* Mg2Zn3O5 (I-4m2), -2% biaxial strain in the (001) plane: PET-OMat-S+D3(BJ) (machine-learned potential) volume 11.9 Å3/atom